SnGe2SeTe2 (Cm), neutral Te vacancy (site 2 of 2), 24-atom cell, from the pure elements / MACE-MPA-0 (machine-learned potential) / formation energy E<sub>f</sub> 1.66 eV
LaNiSi (No. 109), neutral vacancy on the Si sublattice, 30-atom cell, from the pure elements / r2SCAN meta-GGA (remark: doubtful: it includes the strain energy of another functional's geometry) / formation energy E<sub>f</sub> 2.30 eV
GeSi<sub>2</sub>N<sub>4</sub> (No. 9), neutral vacancy on the Ge sublattice, 28-atom cell, from the pure elements / DFT (PBE) (remark: doubtful: it includes the strain energy of another functional's geometry) / formation energy E<sub>f</sub> 7.28 eV
SnSSe (No. 156), neutral vacancy on the Se sublattice (site 2 of 3), 36-atom cell, from the pure elements / PBE+D3(BJ) / formation energy E<sub>f</sub> 1.38 eV
Mg<sub>4</sub>SnSiO<sub>8</sub> (No. 216), neutral Si-on-Mg antisite, 28-atom cell, from the pure elements / r2SCAN meta-GGA (remark: doubtful) / formation energy E<sub>f</sub> 4.76 eV
ordered NbAs<sub>0.5</sub>P<sub>0.5</sub> (No. 9), neutral Li interstitial, 32-atom cell, from the pure elements / r2SCAN meta-GGA / formation energy E<sub>f</sub> 0.85 eV
WS2 (P63/mmc), neutral Li interstitial, 24-atom cell, W-rich / PBE+D3(BJ) / formation energy E<sub>f</sub> -0.40 eV
ordered Ga<sub>0.75</sub>Al<sub>0.25</sub>N (No. 215), neutral vacancy on the Al sublattice, 32-atom cell, from the pure elements / DFT (PBE) / formation energy E<sub>f</sub> 8.77 eV
Ge3Si (P-1), neutral Si-on-Ge antisite (next to 2 Ge and 2 Si), 32-atom cell, Si-rich / r2SCAN meta-GGA / formation energy E<sub>f</sub> 0.03 eV
GeAsSe, neutral vacancy on the As sublattice in a sheet, 24-atom cell, from the pure elements / SevenNet-l3i5+D3(BJ) (machine-learned potential) / formation energy E<sub>f</sub> 0.74 eV
β-gallium(II) sulfide (No. 194), neutral vacancy on the Ga sublattice, under +1% of biaxial strain in the (0001) plane, 32-atom cell, Ga-rich / PET-OMat-S (machine-learned potential) (remark: doubtful: it includes the strain energy of another functional's geometry) / formation energy E<sub>f</sub> 2.98 eV
Ag9In2Sn (P2/m), neutral In vacancy, 24-atom cell, from the pure elements / r2SCAN meta-GGA (remark: doubtful: it includes the strain energy of another functional's geometry) / formation energy E<sub>f</sub> 0.68 eV
HgCdSeTe (No. 25), neutral Cu interstitial, 32-atom cell, from the pure elements / DFT (PBE) / formation energy E<sub>f</sub> 1.13 eV
ordered In<sub>0.6</sub>Al<sub>0.4</sub>As (No. 8), neutral interstitial Al, 30-atom cell, from the pure elements / DFT (PBE) / formation energy E<sub>f</sub> 2.75 eV
NbW<sub>2</sub>MoS<sub>8</sub> (No. 156), neutral Mo-on-W antisite (site 1 of 2), 36-atom cell, from the pure elements / DFT-LDA (remark: doubtful: it includes the strain energy of another functional's geometry) / formation energy E<sub>f</sub> -0.27 eV
W2Mo2Ge3Si5 (Pm), neutral Mo vacancy (next to 5 Ge and 5 Si), 24-atom cell, from the pure elements / TPSS (remark: doubtful: it includes the strain energy of another functional's geometry) / formation energy E<sub>f</sub> 3.16 eV